Simulation summary

Q: What does r²SCAN+rVV10 give for a (10-3) slab of monoclinic PrY3S6 (praseodymium yttrium sulfide) (space group P2_1/m)?
A: The surface energy is 0.91 J/m2.